According to rVV10, SnSeS4 (P2/m) (at 2 GPa) (remark: without LO-TO splitting) has a highest zone-center phonon of 325 cm⁻¹.
According to r2SCAN meta-GGA, Cu3S2 (R32) (on the lattice of Pd3S2) (remark: doubtful: the average over energy may be far from the value at the Fermi level itself, and can even change the other way) has a density of states within about 0.2 eV of the Fermi level of 1.050 states/eV per atom.